Calculated properties

crystal, space group, method, remark, result
YZrSbO6, P312, PBEsol, doubtful, hole mass (harmonic mean over directions) 2.636 m_e
LuGaB2O6, R-3, r²SCAN, -, hole mass (harmonic mean over directions) 1.824 m_e; shear modulus (Hill average) 86.39 GPa; Young's modulus (Hill average) 224.1 GPa; elastic constant C11 367.9 GPa; elastic constant C12 141.3 GPa